Calculated properties

formula	symmetry	case	method	average distance from each atom to its closest neighbor [Å]	film thickness (nucleus to nucleus) [Å]	minimum distance between any two atoms [Å]
rhombohedral AuSb(11$\bar{2}$0) slab	R$\bar{3}$m	4.1 Å thin film	r²SCAN	2.746	2.730	2.730